Simulation summary

interstitial O in non-crystalline InGaZnO4, at a site where it rests at charge 0 as a peroxide ion, with O bonded to Ga at 2.04 Å, Zn at 2.16 Å, In at 2.27 Å, and O bonded to Ga at 2.06 Å, Ga at 2.15 Å, In at 2.42 Å / DD-PBE0 (remark: a learned potential made the glass; not checked against measurements, and a related check on crystals missed; a single hole may be bound too weakly; one site in one model) / effective two-electron correlation energy (U_eff): -0.61 eV